{"formula": "Ir(111)/NiAl(110) interface (fcc/CsCl structure)", "case": "listed from the bottom up, matched at 13:7 surface cells, strained by up to 1.4%, close-packed rows parallel", "xc": "DFT-r2SCAN", "remark": "an idealized interface", "net Bader charge per area of the lower Ir [e/nm²]": -7.7, "net Bader charge per area of the upper NiAl [e/nm²]": 7.7}
{"formula": "fcc Ir(111) / 4 atomic planes of CsCl-type RuAl(110) / fcc Ir(111) junction", "case": "listed from the bottom up, matched at 15:8:15 surface cells, strained by up to 2.2%, close-packed rows parallel, the two leads twinned", "xc": "DFT-r2SCAN", "remark": "an idealized interface", "net Bader charge per area of the lower Ir [e/nm²]": -5.5, "net Bader charge per area of the RuAl [e/nm²]": 10.9, "net Bader charge per area of the upper Ir [e/nm²]": -5.5}
{"formula": "the fcc Ir(111) / Mo-terminated A15 Mo3Si(001) junction", "case": "listed from the bottom up, matched at 15:4 surface cells, strained by up to 1.1%, each crystal's close-packed rows turned from the last one's by 14°", "xc": "DFT-r2SCAN", "remark": "an idealized interface", "net Bader charge per area of the lower Ir [e/nm²]": -7.8, "net Bader charge per area of the upper Mo3Si [e/nm²]": 7.8}
{"formula": "the fcc Ir(111) / CsCl-type RuSi(110) junction", "case": "listed from the bottom up, matched at 13:7 surface cells, strained by up to 1%, close-packed rows parallel", "xc": "DFT-r2SCAN", "remark": "an idealized interface", "net Bader charge per area of the lower Ir [e/nm²]": -4.0, "net Bader charge per area of the upper RuSi [e/nm²]": 4.0}
{"formula": "structure with 2 atomic layers of bcc molybdenum (110) sandwiched between fcc iridium (111) leads", "case": "listed from the bottom up, matched at 15:14:15 surface cells, strained by up to 1.4%, each crystal's close-packed rows turned from the last one's by 11° then 11°, the two leads aligned", "xc": "DFT-r2SCAN", "remark": "an idealized interface; a layer is distorted or partly rebuilt; a lower structure may exist", "net Bader charge per area of the lower Ir [e/nm²]": -5.4, "net Bader charge per area of the Mo [e/nm²]": 10.8, "net Bader charge per area of the upper Ir [e/nm²]": -5.4}